AgAu2NpSe6 [C2/m, #12]; r²SCAN+rVV10; mean atomic volume 23.6 Å³ per atom
Au3AlO4 [Cmmm]; r2SCAN (remark: with spin-orbit coupling); formation energy with respect to competing phases 112 meV per atom